Simulation summary

r2SCAN gives TlGaF₆ (thallium gallium fluoride) in R3̄, rhombohedral (in the InGaF₆ lattice) (remark: doubtful) a hole conductivity effective mass (directional harmonic mean) of 2.691 m0. rev-vdW-DF2 gives Ba₃SrGe₂O₆ in P3̄m1, trigonal ((101̄0)-plane biaxial strain: +1%) a hole conductivity effective mass (directional harmonic mean) of 0.938 m0. r2SCAN predicts that Sr₃In₂Cu₂O₅Se₂ in I4/mmm, tetragonal has a hole conductivity effective mass (directional harmonic mean) of 0.662 m0. r2SCAN gives Cs₂GeCl₅Br in I4mm, tetragonal (uniaxial strain ε = +1.5% along [001]) (remark: doubtful) a hole conductivity effective mass (directional harmonic mean) of 1.573 m0. PBEsol predicts that BiCuO2 in R-3m has a hole conductivity effective mass (directional harmonic mean) of 1.266 m0, a Hill shear modulus of 19.10 GPa, a VRH Young's modulus of 54.08 GPa, a c11 of 134.9 GPa and a c12 of 70.95 GPa. LDA gives C₈H₆IN in P1̄, triclinic a hole conductivity effective mass (directional harmonic mean) of 1.919 m0. LMBJ gives crystalline borazine (BNH₂) (at p = 2 GPa) a hole conductivity effective mass (directional harmonic mean) of 4.828 m0. PBEsol predicts that BaSr₂Mg₃O₆ (barium strontium magnesium oxide) in C2, monoclinic has a hole conductivity effective mass (directional harmonic mean) of 2.845 m0.